At the DFT (r2SCAN) level, Au on Ga's site in wurtzite GaN [P63mc] (charge -2) shows a shortest Au–N distance around Au (×2) of 2.15 angstrom, a k_stretch(Au–N) for the 2 nearest N atoms of 6.6 eV/Å², an Au–N distance (3rd to 4th nearest N atoms) of 2.41 angstrom and a radial force constant per pair for the 3rd to 4th shortest Au–N distances of 2.1 eV/Å².